Calculated properties

near-interface O vacancy in SiO$_{2}$/Si(110), layer: amorphous SiO$_{2}$, distance from interface 1: 0.2 Å, bonded atoms: 2 Si; HSE (remark: one site in one model); net spin moment (charge state +2) 0.00 μB; shortest distance across the vacancy, Si-Si (charge state +2) 4.74 Å
InTaS$_{2}$ (No. 187), relaxed using the r2SCAN functional; GGA-PBEsol; mean Fermi velocity 5.96 ×10⁵ m/s